DFT results

Task: estimate the RS-DDH result for double perovskite NbAlCa2O6.
Answer: theoretical largest gap near EF 5.753 eV and theoretical energy gap between occupied and unoccupied states 5.753 eV

Task: estimate the HSE06 result for the (11-20) rhombohedral RuFrF6 surface in R-3m, rhombohedral (8.1 Å thick film).
Answer: EA 5.69 eV

Q: What does r²SCAN give for a neutral lanthanum-on-ruthenium antisite (next to 3 In and 6 La) in trigonal InRuLa in P31m, trigonal (27 atoms per supercell)?
A: The average outward relaxation of the first-neighbor shell around the defect is 0.197 Å and the largest displacement magnitude among host-lattice atoms is 0.724 Å.

Task: estimate the HSE06 result for a neutral tantalum-on-molybdenum antisite in trigonal MoTa2Si2C5 in P3m1, trigonal (40 atoms per supercell).
Answer: DOS within ~0.4 eV of EF 0.313 states/eV per atom

Task: estimate the HSE06 result for hexagonal Sc2KRbS4 in P-6m2, hexagonal.
Answer: theoretical largest gap near EF 2.852 eV and theoretical energy gap between occupied and unoccupied states 2.852 eV

Task: estimate the HSEsol result for tetragonal Ag2ClBr in I-42d, tetragonal.
Answer: theoretical band gap 2.39 eV

Q: What does MGGAC give for a (10-10)-cut slab of BiMg5 (~8 Å thick ({11-20} of the parent hexagonal lattice))?
A: The DOS within ~0.2 eV of EF is 0.358 states/eV per atom.

Q: What does LDA give for the (110) orthorhombic Ni2Co2GeSi3 surface in Fmm2, orthorhombic (8.8 Å thick film)?
A: The net magnetization is 0.00 μB/atom.

Q: What does GAM give for the (110) cubic AlFeMnTi surface in F-43m, cubic (8.2 Å thick film) (remark: doubtful: it includes the strain energy of another functional's geometry)?
A: The surface energy per unit area is 2.35 J m⁻².

Task: estimate the r²SCAN+rVV10 result for a two-dimensional crystal of monoclinic Sn2MoHfSe8 in C2/m, monoclinic (number of layers: 2) (remark: not the ground state).
Answer: theoretical band gap 0.00 eV

Task: estimate the r²SCAN+D3(BJ) result for rhombohedral In2Sb2S3Te3 in R3m, rhombohedral.
Answer: unit-cell edge length a 4.048 Å and unit-cell edge length c 57.50 Å

Task: estimate the HSE06 result for the (001) surface of CaPt4Ge2 in P42/mnm (5.9 Å film).
Answer: work function φ 4.39 eV

Task: estimate the LDA result for a neutral lanthanum vacancy defect (20-fold site) in rhombohedral Al7La3Mg2 in R-3m, rhombohedral (48 atoms per supercell).
Answer: DOS within ~0.4 eV of EF 0.381 states/eV per atom

Q: What does r²SCAN+SOC give for the (110) tetragonal CuRhHf4 surface in P4/mmm, tetragonal (9.0 Å thick film)?
A: The work function φ is 3.99 eV.

Task: estimate the HSE06 result for cobalt-site silver in γ′-Co3Ta (substituted fraction x = 1/24) (remark: doubtful: it includes the strain energy of another functional's geometry).
Answer: substitution energy E_sub 1.72 eV

Q: What does SevenNet-0 (machine-learned potential) give for Co4Ni4Cu5Ru in Pm?
A: The isotropic shear modulus μ (Hill approximation) is 50.28 GPa, the polycrystalline Young's modulus (Hill) is 138.3 GPa, the maximum zone-centre vibrational frequency of the computational cell is 305.0 cm-1, the mixing energy relative to Co2Ni2Cu3 and Co2Ni2Ru3 in the R3m structure is 22.73 meV atom⁻¹, the νH is 0.376 and the polycrystalline longitudinal elastic wave velocity vl is 5.256 km/s.